Simulation summary

Within derived from the RPA on formation and cohesion (on PBEsol's orbitals), covellite copper(II) sulfide (P6₃/mmc) is found to have a formation energy per sulfur atom in the random phase approximation of -0.49 eV.
Within derived from the RPA on formation and cohesion (on PBEsol's orbitals), MgS₂ (Pa3̄) is found to have a formation energy per sulfur atom in the random phase approximation of -1.75 eV.